- Zn2Ti3O8 [R32]: r²SCANh, of the electrons alone, at long wavelengths birefringence Δn 0.384, refractive index 2.193
- Ba2MnTiO6 [Fm-3m, cubic]: HSE06, on the structure from r²SCAN+U, of the electrons alone, at long wavelengths birefringence Δn 0.000, refractive index 2.519
- LiZnAlAs2 [P-4m2]: HSEsol, of the electrons alone, at long wavelengths birefringence Δn 0.036, refractive index 2.999
- Bi2Ti2O7 [P21, monoclinic]: r²SCANh, of the electrons alone, at long wavelengths birefringence Δn 0.048, refractive index 2.403
- SrBeAl(BO3)2F [R3, rhombohedral]: r²SCAN, of the electrons alone, at long wavelengths birefringence Δn 0.110, refractive index 1.527
- CaGe3Se4 [P1]: B3LYP, of the electrons alone, at long wavelengths birefringence Δn 0.391, refractive index 2.832
- LiCaPO4 [P31c, trigonal]: r²SCAN, of the electrons alone, at long wavelengths birefringence Δn 0.005, refractive index 1.633
- Sc2S3 [Cmc21, orthorhombic]: HSEsol, of the electrons alone, at long wavelengths birefringence Δn 0.110, refractive index 2.572
- Na5LiAl2F12 [R3, rhombohedral]: r²SCAN, of the electrons alone, at long wavelengths birefringence Δn 0.000, refractive index 1.361
- Cu2MgTiO4 [P2/m]: r²SCAN+U, of the electrons alone, at long wavelengths birefringence Δn 0.168, refractive index 2.421
- vaterite LuBO3 [C2/c]: PBE0, of the electrons alone, at long wavelengths birefringence Δn 0.016, refractive index 1.799
- PbLa2Ti4O12 [I4/mmm]: HSE06, of the electrons alone, at long wavelengths birefringence Δn 0.017, refractive index 2.367
- Li2CN2 [I4/mmm, tetragonal]: r²SCAN, of the electrons alone, at long wavelengths birefringence Δn 0.413, refractive index 1.620
- Hf2TiO6 [C2/c, monoclinic]: r²SCAN, of the electrons alone, at long wavelengths birefringence Δn 0.128, refractive index 2.221
- ScAlN2 [Pna21, orthorhombic]: r²SCAN, of the electrons alone, at long wavelengths birefringence Δn 0.075, refractive index 2.315
- ThTi3O8 [P2/c, monoclinic]: HSE06, of the electrons alone, at long wavelengths birefringence Δn 0.145, refractive index 2.286
- Cu3TaSe4 [P-43m]: B3LYP, of the electrons alone, at long wavelengths birefringence Δn 0.000, refractive index 2.317
- Fe9O10 [P-1]: HSE06, on the structure from r²SCAN+U, of the electrons alone, at long wavelengths birefringence Δn 0.308, refractive index 2.392
- LiBi3S5 [C2/m, monoclinic]: r²SCAN, of the electrons alone, at long wavelengths birefringence Δn 0.515, refractive index 3.367
- Ga2Nb4O13 [C2/m]: r²SCAN, of the electrons alone, at long wavelengths birefringence Δn 0.083, refractive index 2.117
- KLiHfO3 [Cmcm, orthorhombic]: r²SCANh, of the electrons alone, at long wavelengths birefringence Δn 0.117, refractive index 1.725
- Bi2O2(TeO3) [C2]: r²SCAN, of the electrons alone, at long wavelengths birefringence Δn 0.093, refractive index 2.302; vs lab value: Bi2O2(TeO3) (smirnite, Aem2): refractive index = 2.35 (at 589 nm, least principal value)
- rock-salt GaN [Fm-3m, cubic]: r²SCANh, of the electrons alone, at long wavelengths birefringence Δn 0.000, refractive index 2.620; vs lab value: GaN (hexagonal, P63mc): refractive index = 2.33 (at 1240 nm, at 1 eV)
- MgIn2GeN4 [Pc, monoclinic]: r²SCANh, of the electrons alone, at long wavelengths birefringence Δn 0.045, refractive index 2.353
- ZnTaNbO6 [P21212, orthorhombic]: HSE06, of the electrons alone, at long wavelengths birefringence Δn 0.103, refractive index 2.118
- Cd3SeS2 [Fdd2, orthorhombic]: r²SCAN, of the electrons alone, at long wavelengths birefringence Δn 0.003, refractive index 2.414
- Gd2Si2O7 [C2/m, monoclinic]: HSE06, on the structure from r²SCAN, of the electrons alone, at long wavelengths birefringence Δn 0.068, refractive index 1.741
- Na3Li2Cu3Ti4O12 [Cmcm]: r²SCAN+U, of the electrons alone, at long wavelengths birefringence Δn 0.302, refractive index 2.223
- LiBF4 [Cmcm, orthorhombic]: r²SCAN, of the electrons alone, at long wavelengths birefringence Δn 0.002, refractive index 1.365
- Cs2PbF6 [P-3m1, trigonal]: r²SCAN0, of the electrons alone, at long wavelengths birefringence Δn 0.023, refractive index 1.491
- CuBe4O5 [P-4m2, tetragonal]: HSE06, on the structure from r²SCAN+U, of the electrons alone, at long wavelengths birefringence Δn 0.003, refractive index 1.857
- SrTe3O8 [P42/m, tetragonal]: r²SCAN, of the electrons alone, at long wavelengths birefringence Δn 0.284, refractive index 2.165